Calculated properties

When a (010)-oriented surface of NbCoGe (Pnma) (7.4 Å thick layer) is calculated with DFT (PBEsol), the mean density of states in a window of roughly ±0.2 eV centred on EF is 1.063 states/eV per atom.
When a (101)-oriented surface of La5Ag4Cu (P4/mmm) (10.8 Å thick layer) is calculated with DFT (PBEsol), the mean density of states in a window of roughly ±0.2 eV centred on EF is 1.050 states/eV per atom.